Simulation summary

crystal  symmetry  system  theory  remark  result
gas-phase dissociative electron attachment e⁻ + IrCp(PF3) → IrCp + PF3⁻  -  -  PBE0-D3(BJ)//ωB97X-D3(BJ)  not checked against measurements; a ground state's spin is unsure  Eth (thermochemical, 0 K) 3.15 eV
monoclinic HfO2  P21/c  Al on Hf's site next to N on O's site, charge +3, spin 1/2, on the O site with 3 Hf at a mean 2.08 Å, about C1 symmetry, nucleus: Al with 4 O at 1.81 to 1.89 Å and 1 N at 1.92 Å, part of the defect, 1.92 Å from the atom with the most spin  HSE  the isotropic part lacks core polarization  isotropic hyperfine parameter a for ²⁷Al 16.9 MHz; b(²⁷Al) = (A∥ − A_iso)/2 4.00 MHz
Σ15 (5-12)[11-2] symmetric tilt grain boundary in diamond-cubic C  -  -  GGA-PBEsol  not checked against measurements; a lower structure may exist  work of separation (W_sep) 6.15 J/m2
the reaction NH3* + F* → NH2* + HF* on Al-terminated Al3Ti(110)  -  -  optB88-vdW//rev-vdW-DF2  not checked against measurements  reaction energy with each species adsorbed separately 1.04 eV
Li/Sc co-substituted wurtzite ZnO with cation-site fractions of 16.7% Li and 16.7% Sc  -  unstressed, disorder represented by a single Zn32Li8Sc8O48 quasirandom cell  HSE  the same calculation in r2SCAN+rVV10 missed its lab check  optical dielectric constant normal to the c-axis 3.54; high-frequency dielectric constant parallel to the c axis 3.59
the reaction AlO* → Al* + O* on Mo(321)  -  -  harmonic transition-state theory on r2SCAN+rVV10//rev-vdW-DF2  the same calculation in rev-vdW-DF2 missed its lab check on barriers  200 °C forward rate constant, log10(k/s⁻¹) 3.9; 300 °C forward rate constant, log10(k/s⁻¹) 5.5; 400 °C forward rate constant, log10(k/s⁻¹) 6.6; log₁₀(k_−1/s⁻¹), reverse step, per site with θ = 1 for each reacting adsorbate, T = 300 °C 6.6
Al-containing symmetric tilt CSL boundary Σ13 (320)[001] in fcc-Cu  -  on Cu sites, solute coverage 4.34 atoms/nm²  LAK + Landauer transport  the same calculation in r2SCAN missed its lab check on pure metals' clean boundaries; may not be converged  solute contribution to the specific grain boundary resistance 0.063 fΩ m²; ASR (area-specific resistance) 0.183 fΩ m²; 1 − T̄ (T̄ = mean electron transmission probability) 17.6 %; Landauer G/A 0.9584 ×10¹⁵ S/m²
dissociation of adsorbed Ta(CH3) into adsorbed Ta and adsorbed CH3 on the Si-terminated TaSi2(10-12) surface  -  -  harmonic transition-state theory on RPBE//rev-vdW-DF2  an earlier saddle may be higher; no saddle, and the path may rise further  200 °C forward rate constant, log10(k/s⁻¹) 4.1; 300 °C forward rate constant, log10(k/s⁻¹) 5.5; 400 °C forward rate constant, log10(k/s⁻¹) 6.4; log₁₀(k_−1/s⁻¹), reverse step, per site with θ = 1 for each reacting adsorbate, T = 300 °C 13.1